calcium indium sulfide [Imma, #74] / r²SCAN / hole effective mass along [100] 0.35 m_0 / c-axis hole effective mass 2.4 m_0 / b-axis hole effective mass 5.8 m_0
Ag₂EuTe₂ [P3̄m1, #164] / r2SCAN+rVV10 / basal-plane hole effective mass 1.2 m_0 / c-axis hole effective mass 1.7 m_0
lithium monouranate [Pnma, #62] / r²SCAN / b-axis hole effective mass 2.6 m_0 / c-axis hole effective mass 3.4 m_0 / hole effective mass along [100] 5.7 m_0
15R-barium manganese trioxide / r2SCAN+U / basal-plane hole effective mass 3.7 m_0 / c-axis hole effective mass 10 m_0